Computed values

revTPSS predicts that BSb (F-43m) has an atomic volume of 18 Å³/atom.

r2SCAN with spin–orbit coupling predicts that Fe₆Si (R-3m) has an orbital moment μL of Si for spins parallel to the c axis of -0.002 μ_B and an orbital moment per Si atom (M ∥ a) of -0.002 μ_B.

r²SCAN gives AlCaMgPt₂ (I-4m2) a platinum electric field gradient (Vzz) of -23.2 ×10²¹ V/m² and an asymmetry parameter of the electric field gradient at Pt of 0.49.

r2SCAN with HSE06 band edges predicts that an oxygen-on-fluorine antisite defect in FO₃SeY (P2₁/m) (in the growth that favours it most) has a midgap formation energy of 0.78 eV.

r2SCAN with HSE06 band edges predicts that a niobium-on-hafnium substitution in ordered Hf₀.₅Ti₀.₅O₂ (I4₁/a) (remark: further charges may be stable) has a classical NMP hole-capture barrier (initial charge state 0) of 2.82 eV.

r2SCAN+rVV10 with HSE06 band edges predicts that orthorhombic iron diselenide (101) with an orthorhombic potassium aurate (010) overlayer has a valence band offset Ev(KAuO₂) − Ev(FeSe₂) of 0.20 eV and a conduction band offset Ec(KAuO₂) − Ec(FeSe₂) of 1.53 eV.

r2SCAN with spin–orbit coupling gives 6H-perovskite Ba₃O₉Ru₂Zn an orbital moment μL of Ru for spins parallel to the c axis of -0.012 μ_B and an orbital moment per Ru atom (M ∥ a) of -0.013 μ_B.

DD-RSH-CAM predicts that an interstitial hydrogen atom in Al₂InSb₃ (Cc) has a (+/-) CTL above the VBM of 0.63 eV and a (+/-) CTL below the CBM of 1.04 eV.

r2SCAN+rVV10 with HSE06 band edges predicts that an oxygen-on-fluorine antisite defect in L-FOSb (in the growth that favours it most) has a midgap formation energy of 0.48 eV.

r2SCAN+rVV10 with HSE06 band edges predicts that trigonal hafnium disulfide (0001) with a rhombohedral GST124(0001) overlayer (remark: this method missed its lab check) has a conduction band offset Ec(GeSb₂Te₄) − Ec(HfS₂) of -0.04 eV.

r²SCAN gives O₈SbTe₃ (Ia-3) an atomic volume of 15 Å³/atom.

r²SCAN predicts that 197Au Mössbauer spectroscopy of AuCd₂LaPt (I4mm) has a quadrupole splitting ΔEQ of Au of -3.13 mm/s, a gold electric field gradient (Vzz) of -29.5 ×10²¹ V/m² and an asymmetry parameter of the electric field gradient at Au of 0.00.

r²SCAN predicts that 189Os Mössbauer spectroscopy of B₅La₂Os₂Re (C2) has an eQV_zz(Os) of -9.02 mm/s, an osmium electric field gradient (Vzz) of -12.7 ×10²¹ V/m² and an asymmetry parameter of the electric field gradient at Os of 0.82.

r²SCAN predicts that 193Ir Mössbauer spectroscopy of Ba₃Ga₄Ir₄ (I-43m) has a quadrupole splitting ΔEQ of Ir of -2.55 mm/s, an iridium electric field gradient (Vzz) of -16.5 ×10²¹ V/m² and an asymmetry parameter of the electric field gradient at Ir of 0.00.

r²SCAN gives MnRhV₆ (Amm2) a θCW of -1510 K.

r²SCAN gives melt-quenched amorphous Fe₀.₆₁B₀.₃₃Ta₀.₀₆ (remark: a learned potential made the glass; the density missed its lab check) a mean coordination by solid-angle shells of 11.860 and a mean bond length by solid-angle shells of 2.424 Å.

GGA-PBEsol gives eta-carbide-type Ni₂OTi₄ a spin magnetic moment of Ti of 0.12 μ_B.

r²SCAN predicts that 189Os Mössbauer spectroscopy of Ba₃O₆Os (P-1) has an eQV_zz(Os) of -12.29 mm/s, an osmium electric field gradient (Vzz) of -17.3 ×10²¹ V/m² and an asymmetry parameter of the electric field gradient at Os of 0.08.

r2SCAN+rVV10 shifted to the HSE06 gap predicts that Al₂Te₅ (Cmc2₁) has an α_direct at λ = 589 nm of 43 per μm.

r2SCAN with spin–orbit coupling predicts that CrNi₁₂Si₃ (P4/mmm) has a magnetocrystalline anisotropy coefficient of -0.11 MJ/m³ and a magnetocrystalline anisotropy energy of -0.12 meV per magnetic atom.

r2SCAN with spin–orbit coupling predicts that HfGeTe4 (Cmc21) (remark: The undoped crystal's own electrons and holes change the coefficient by 10 μV/K or more up to 10¹⁸ per cm³ at 600 K and up to 10¹⁹ at 900 K, and the second set's often at heavier doping and lower temperature too. Those values hang on the gap, and on giving electrons and holes the same relaxation time. r2SCAN usually makes a gap too narrow. HSE06 gives these bands a gap of 0.64 eV) has a Sc (undoped, 900 K) of 48 uV/K.

r2SCAN with spin–orbit coupling predicts that MoNiP₈ (P-31c) (remark: The undoped crystal's own electrons and holes change the coefficient by 10 μV/K or more up to 10²¹ per cm³ at 300 K, up to 10²¹ at 600 K and up to 10²¹ at 900 K, and the second set's often at heavier doping and lower temperature too. Those values hang on the overlap, and on giving electrons and holes the same relaxation time. r2SCAN can close a real gap) has an undoped Seebeck coefficient α at 900 K (scattering rate ∝ DOS) of -3 uV/K.

r2SCAN with spin–orbit coupling predicts that Fe₂Mn₄P₃ (Amm2) has a magnetocrystalline anisotropy coefficient of 0.26 MJ/m³, a magnetocrystalline anisotropy energy of 0.030 meV per magnetic atom, a magnetocrystalline anisotropy field μ₀H_A of 0.54 T, a magnetic hardness parameter κ of 0.47 and an upper bound on (BH)_max of 292 kJ/m³.

HSE06 with spin–orbit coupling predicts that BiAsTe3 (P21/m) has a Seebeck coeff. (intrinsic, 3rd most conductive direction, 900 K) of 4 uV/K.